* VFeCoIr [Pmmm, orthorhombic]: DFT-r2SCAN reflectance at 450 nm 66 %, reflectance at 550 nm 69 %, reflectance at 633 nm 65 %, reflectance at 650 nm 64 %
* Mg2RhZn6 [P42/mnm]: DFT-r2SCAN reflectance at 450 nm 62 %, reflectance at 550 nm 66 %, reflectance at 633 nm 71 %, reflectance at 650 nm 71 %
* BaYPt2Zn2 [P-3m1, trigonal]: DFT-r2SCAN reflectance at 450 nm 43 %, reflectance at 550 nm 60 %, reflectance at 633 nm 62 %, reflectance at 650 nm 62 %
* BaScGe [P4/nmm]: DFT-r2SCAN reflectance at 450 nm 44 %, reflectance at 550 nm 43 %, reflectance at 633 nm 41 %, reflectance at 650 nm 40 %
* La2PtS [R-3m, rhombohedral]: r²SCAN+rVV10 reflectance at 450 nm 23 %, reflectance at 550 nm 15 %, reflectance at 633 nm 24 %, reflectance at 650 nm 32 %
* Au4SnSb [F-43m]: DFT-r2SCAN reflectance at 450 nm 67 %, reflectance at 550 nm 52 %, reflectance at 633 nm 49 %, reflectance at 650 nm 50 %
* NiPtZnAl [F-43m, cubic]: DFT-r2SCAN reflectance at 450 nm 50 %, reflectance at 550 nm 42 %, reflectance at 633 nm 56 %, reflectance at 650 nm 57 %
* Ba2PdCu [P2_1/m, monoclinic]: DFT-r2SCAN reflectance at 450 nm 42 %, reflectance at 550 nm 43 %, reflectance at 633 nm 45 %, reflectance at 650 nm 46 %
* ZrTi4In3 [P4/mmm]: DFT-r2SCAN reflectance at 450 nm 50 %, reflectance at 550 nm 52 %, reflectance at 633 nm 54 %, reflectance at 650 nm 53 %
* MgRh3Si7 [R-3c, rhombohedral]: DFT-r2SCAN reflectance at 450 nm 51 %, reflectance at 550 nm 47 %, reflectance at 633 nm 48 %, reflectance at 650 nm 48 %
* TiV4Mn5 [P4/mmm]: DFT-r2SCAN reflectance at 450 nm 48 %, reflectance at 550 nm 47 %, reflectance at 633 nm 48 %, reflectance at 650 nm 49 %
* Mg4Ag3Au2 [C2/m]: DFT-r2SCAN reflectance at 450 nm 75 %, reflectance at 550 nm 75 %, reflectance at 633 nm 76 %, reflectance at 650 nm 76 %